Ni₂Pt₂GeSi₃ (#6) | PET-OMat-S (machine-learned potential) | bulk modulus B0: 159 GPa
Al₂TaTi (#47) | DFT (PBEsol) | heat of formation: -0.33 eV per atom
Be2Pd3 (Fmmm) | rVV10 (remark: doubtful: the average over energy may be far from the value at the Fermi level itself, and can even change the other way) | N(E) within ~0.4 eV of EF: 0.285 states/eV per atom
Zr₂TiHfO₈ (#121), -1.5% uniaxial strain along [001] | DFT (PBE) | electron effective mass: 2.88 m_0
ordered Zr₀.₂₅Hf₀.₇₅Si (#6) | DFT (PBE) | theoretical VBM–CBM gap: 0.00 eV
tetragonal LaC2 (I4/mmm), -0.8% uniaxial strain along [001] | DFT (PBEsol) | mean transverse normal strain: 0.088 %
2H delafossite copper gallium oxide | PET-OMAD-S (machine-learned potential) | C44: 24.09 GPa | νH: 0.347 | aggregate compressional wave velocity VP: 6.130 km s⁻¹ | vt (polycrystal): 2.970 km s⁻¹ | θD from elastic constants: 448.1 K
TiN (P63/mmc), on the lattice of HfN | DFT (PBEsol) (remark: doubtful) | mean Fermi speed: 2.913 10⁵ m/s
ordered GaAs₀.₇₅P₀.₂₅ (#25) | CHGNet 0.3.0 (machine-learned potential) (remark: without LO-TO splitting) | maximum zone-center phonon frequency (no LO-TO splitting): 256 cm^-1
TiP-type molybdenum monocarbide | LAK | N(E) within ~0.2 eV of EF: 0.312 states/eV per atom
HfRbCsF₆ (#156), +1% uniaxial strain along [11-20] | HSE06@PBE | theoretical Eg (direct): 9.196 eV
Pb₃Si₄C₅Ge₂ (#8), on the lattice of Sn3Si4C5Ge2 | SCAN | N(E) within ~0.4 eV of EF: 0.228 states/eV per atom